Computed values

Within PBEsol, AuSnBi (P-43m) (remark: doubtful) is found to have a density of states within about 0.4 eV of the Fermi level of 0.495 states/eV per atom.